{"compound": "C5H10N2Te2", "space_group": "C2/c", "method": "HSE06+D3", "average distance from the Te site to its 2 nearest neighbors [angstrom]": 2.220}